Computed values

HISS run on an As dangling bond (backed by one As, one Ga and one In) with S in place of the As near the interface of Al2O3 on As-terminated In0.5Ga0.5As(001), 1.3 Å into the In0.5Ga0.5As from interface 2, the lower As-terminated (001) face of In0.5Ga0.5As against Al2O3 (remark: one site in one model; not checked against measurements) finished: passivation reaction energy (negative if exothermic) exchanging atoms with orthorhombic S8 and grey As (Fermi level at mid-gap of In0.5Ga0.5As) = -0.69 eV